DFT results

HSE06 ΔSCF on r²SCAN+rVV10 geometries predicts that an N atom (in C6H20HfN3O3Sn; bonded to 2 C, Sn and Hf) of the adsorbed product of the step Sn-O-H* + Hf(NMe2)4 → Sn-O-Hf(NMe2)3* + HNMe2 (earlier: SnCl4 binds at O-H and loses Cl as HCl, then H2O replaces the grafted group's Cl with OH, releasing HCl (three times)) on SiO2(101) (α-cristobalite, single SiOH: 4.9 nm⁻²) (coverage 0.61 per nm²) (remark: not checked against measurements; the product may have lower forms) has a core-level N 1s binding-energy shift (relative to N bonded to 2 C and Hf in gaseous Hf(NMe2)4) of 1.65 eV.

PBEsol ΔSCF on r²SCAN+rVV10 geometries predicts that an N atom (in C2H10HfN3; bonded to 2 C and Hf; accepting an H bond from N) of the adsorbed product of the step N-Hf(NH2)(NMe2)2* + NH3 → N-Hf(NH2)2(NMe2)* + HNMe2 (earlier: Hf(NMe2)4 binds at N-H and loses NMe2 as HNMe2, then NH3 replaces the grafted group's NMe2 with NH2, releasing HNMe2) on β-Si3N4(0001) surface with 6.0 NH2 and 6.0 NH groups per nm² (coverage 0.67 per nm²) (remark: not checked against measurements; the product may have lower forms) has a core-level N 1s binding-energy shift (relative to N bonded to 2 C and Hf in gaseous Hf(NMe2)4) of -1.70 eV.